- Ta substituting for Ti at the 180° domain wall on (100) in tetragonal BaTiO3, biaxially clamped to SrTiO3 along a and b, defect charge state +1, located at (0.5, 0.5, 0.5) of the paraelectric parent cell, periodic wall area 65 Å² per defect, wall moved without bending: r2SCAN+rVV10 (remark: not checked against measurements) clean-wall barrier for an equal wall area 0.296 eV
- the aqueous conversion of [MoF2(OH)3(H2O)]⁻ (octahedral, triplet) to [MoF2(OH)3]⁻ (trigonal bipyramidal, triplet), balanced by liquid water: ωB97M-V/SMD//B3LYP-D4 with 12 explicit outer waters and a learned potential's vibrations (remark: not checked against measurements; unsure by about 10 kJ/mol) standard Gibbs energy difference (products − reactants) at 25 °C 13.0 kJ/mol
- the reaction RuO3* → RuO2* + O* on Ru(10-15): optB88-vdW//rev-vdW-DF2 (remark: this method puts whole depositions too far uphill) reaction energy E_rxn, non-interacting separate adsorbates -0.95 eV
- first Si-Ge hydrolysis transition state (SiGe cluster model Si(GeH3)2F-GeH3, aqueous), 3 further explicit waters, in pure water, associative path; at this point: Si-O forms and 2 H transfers: ωB97M-V/SMD//B3LYP-D4 Si(central)–Ge(leaving) Wiberg index 0.94, IAO charge on the central Si atom 0.74 e, IAO atomic charge on the departing Ge atom 0.18 e, Si-O Wiberg bond order (forming bond) 0.43